Computed values

Al5InP2As3Sb [Pmm2]
functional: HSE06
remark: doubtful: it includes the strain energy of another functional's geometry
E_mix (ref. In6P2As3Sb and Al6P2As3Sb, both Pmm2): 10.43 meV atom⁻¹

Al3In3P2As3Sb [Pmm2]
functional: HSE06
remark: doubtful: it includes the strain energy of another functional's geometry
E_mix (ref. In6P2As3Sb and Al6P2As3Sb, both Pmm2): 14.04 meV atom⁻¹

AlIn5P2As3Sb [Pm]
functional: WC
remark: doubtful: it includes the strain energy of another functional's geometry
E_mix (ref. In6P2As3Sb and Al6P2As3Sb, both Pmm2): 6.045 meV atom⁻¹